Task: estimate the r2SCAN+rVV10 result for Hf3Al3C5 (0001) [P63/mmc] on zinc selenide (110) [F-43m] (remark: this method failed a lab check: work of separation).
Answer: ideal work of separation (W_sep) 1.49 J/m²

Q: What does r2SCAN+rVV10 with HSE06 band edges give for the Bi3Se4 (0001) [R-3m]/barium fluoride (111) [Fm-3m] interface (remark: this method failed a lab check: a barrier's change between two metals on one substrate)?
A: The Schottky barrier to the conduction band is 4.23 eV and the Schottky barrier to the valence band is 4.60 eV.

Task: estimate the r²SCAN result for a (150) slab of Zr3P (space group I-4).
Answer: surface energy per unit area 1.86 J/m²

Q: What does r2SCAN+rVV10 give for Fm-3m LuS(100) on Fm-3m NaCl(100), fit 2 (remark: this method failed a lab check: work of separation)?
A: The ideal work of separation (W_sep) is 0.310 J/m².

Task: estimate the r2SCAN+rVV10 with HSE06 band edges result for Fm-3m Pt(100) on F-43m ZnS(100), fit 2 (remark: this method failed a lab check: a barrier's change between two metals on one substrate).
Answer: Schottky barrier to the conduction band 1.75 eV and Schottky barrier to the valence band 1.66 eV
In experiments on Pt on ZnS, the Schottky barrier for electrons is 1.84 eV (300 K, n-type).

Q: What does r2SCAN+rVV10 give for gold (111) [Fm-3m] on PdHg (110) [P4/mmm]?
A: The ideal work of separation (W_sep) is 2.05 J/m², the minimum interfacial distance is 2.69 Å and the work function difference (Au minus PdHg) is 0.701 eV.

Q: What does r2SCAN+rVV10 with HSE06 band edges give for the argon (100) [Fm-3m]/barium hexafluorotitanate (10-10) [R-3m] interface?
A: The valence band offset (Ar relative to BaTiF6) is -0.278 eV and the conduction band offset (Ar relative to BaTiF6) is 3.50 eV.

Task: estimate the r²SCAN result for ZrWRe (space group Imma).
Answer: mass per unit volume 14.23 g/cm3, energy relative to the most stable decomposition products 2 meV per atom, cohesive energy of the solid 7.36 eV/atom and electronic DOS g(EF) 0.56 per eV per atom

Task: estimate the r2SCAN+rVV10 result for I41/amd Sn(110) on Fd-3m C(110), fit 3.
Answer: minimum interfacial distance 2.21 Å

Q: What does r²SCAN give for DyIr3Si2 (space group Imma)?
A: The average volume per atom is 15.9 Å³ per atom.

Task: estimate the r2SCAN+rVV10 result for Ta2GaC (0001) [P63/mmc] on InGaP2 (112) [P-4m2] [zincblende (110)] (remark: this method failed a lab check: work of separation).
Answer: ideal work of separation (W_sep) 3.21 J/m²

Q: What does r2SCAN+rVV10 with HSE06 band edges give for the potassium zinc fluoride (100) [Pm-3m]/calcium zirconate (010) [Pnma] interface?
A: The valence band offset (KZnF3 relative to CaZrO3) is -1.72 eV and the conduction band offset (KZnF3 relative to CaZrO3) is -0.971 eV.

Q: What does r²SCAN give for platinum silicide on silicon (100)?
A: The interfacial energy σ is 0.825 J/m².

Q: What does PBEsol against the same mixture relaxed again give for Zr9O10 (space group C2) (compare: mixture)?
A: The formation energy with respect to competing phases (PBEsol) is 32 meV per atom.

Q: What does r2SCAN+rVV10 give for barium titanate (110) [P4mm] on bismuth indate (100) [Pna21]?
A: The ideal work of separation (W_sep) is 2.35 J/m², the minimum interfacial distance is 1.98 Å and the interface dipole Δ is -0.332 eV.

Task: estimate the r²SCAN result for Mn4Co5Al (space group P4/mmm).
Answer: average volume per atom 11.5 Å³ per atom

Task: estimate the HSE06 with r2SCAN's spin-orbit shift result for PtTeS on PtTeSe.
Answer: computed band gap of PtTeSe 1.13 eV and computed band gap of PtTeS 1.23 eV

Q: What does r2SCAN+rVV10 with HSE06 band edges give for Im-3m Fe(111) on Fm-3m Li2Te(111) (remark: this method failed a lab check: a barrier's change between two metals on one substrate)?
A: The Schottky barrier to the conduction band is 0.878 eV and the Schottky barrier to the valence band is 2.04 eV.

Q: What does r2SCAN+rVV10 with HSE06 band edges give for the calcium iodide (0001) [P-3m1]/magnesium telluride (10-10) [P63mc] interface?
A: The valence band offset (CaI2 relative to MgTe) is -1.32 eV and the conduction band offset (CaI2 relative to MgTe) is -0.158 eV.

Q: What does HSE06 + spin-orbit coupling give for the Si0.25Ge0.75/Si0.75Ge0.25 interface (substrate: Si0.75Ge0.25(001))?
A: The conduction band offset (Si0.75Ge0.25 relative to Si0.25Ge0.75) is -0.227 eV, the valence band offset (Si0.25Ge0.75 relative to Si0.75Ge0.25) is 0.519 eV, the computed band gap of Si0.25Ge0.75 is 0.728 eV and the computed band gap of Si0.75Ge0.25 is 1.02 eV.

Task: estimate the r2SCAN+rVV10 with HSE06 band edges result for I41/amd TiO2(112) on P-4m2 Ga2AsP(001) [zincblende (100)].
Answer: valence band offset (TiO2 relative to Ga2AsP) -3.05 eV and conduction band offset (TiO2 relative to Ga2AsP) -1.22 eV

Task: estimate the r2SCAN+rVV10 result for magnesium oxide (100) [Fm-3m] on titanium nickel tin (100) [F-43m].
Answer: ideal work of separation (W_sep) 0.929 J/m², minimum interfacial distance 1.94 Å and interface dipole Δ -1.11 eV

Q: What does r2SCAN+rVV10 give for titanium nitride (100) [Fm-3m] on strontium pyroborate (001) [P21/c]?
A: The minimum interfacial distance is 2.09 Å and the interface dipole Δ is 1.59 eV.

Q: What does r²SCAN give for Hf2IrZn (space group Fm-3m)?
A: The net spin moment is 0.00 μ_B/atom.

Task: estimate the r2SCAN+rVV10 result for tungsten monoboride (001) [I41/amd] on molybdenum monoboride (001) [I41/amd].
Answer: ideal work of separation (W_sep) 6.12 J/m², minimum interfacial distance 1.86 Å and work function difference (WB minus MoB) -0.0180 eV

Q: What does r2SCAN+rVV10 with HSE06 band edges give for Fm-3m MgO(100) on F-43m CdTe(100)?
A: The valence band offset (MgO relative to CdTe) is -2.10 eV and the conduction band offset (MgO relative to CdTe) is 3.30 eV.

Q: What does r²SCAN give for BiGaGe6O16 (space group Pmmn)?
A: The mass per unit volume is 6.78 g/cm3, the energy relative to the most stable decomposition products is 52 meV per atom and the cohesive energy of the solid is 4.75 eV/atom.

Task: estimate the r2SCAN+rVV10 with HSE06 band edges result for the aluminum (100) [Fm-3m]/copper scandium oxide (11-20) [P63/mmc] interface (remark: this method failed a lab check: a barrier's change between two metals on one substrate).
Answer: Schottky barrier to the conduction band 1.29 eV and Schottky barrier to the valence band 2.36 eV

Task: estimate the r2SCAN+rVV10 result for Fm-3m Cu(111) on Pm-3m LaPd3(111).
Answer: ideal work of separation (W_sep) 2.81 J/m², minimum interfacial distance 2.47 Å and work function difference (Cu minus LaPd3) 1.17 eV

Task: estimate the r2SCAN+rVV10 with HSE06 band edges result for P-3m1 MgO2H2(0001) on Fd-3m Ge(110), fit 2.
Answer: valence band offset (MgO2H2 relative to Ge) -1.24 eV and conduction band offset (MgO2H2 relative to Ge) 4.63 eV

Task: estimate the r2SCAN+rVV10 result for magnesium (0001) [P63/mmc] on iron palladium (001) [P4/mmm], coincidence cell 3.
Answer: ideal work of separation (W_sep) 2.96 J/m², minimum interfacial distance 2.58 Å and work function difference (Mg minus FePd) -0.797 eV

Q: What does r2SCAN+rVV10 give for Fm-3m Al(111) on F-43m GaSb(111)B, fit 4 (remark: this method failed a lab check: work of separation)?
A: The ideal work of separation (W_sep) is 0.986 J/m².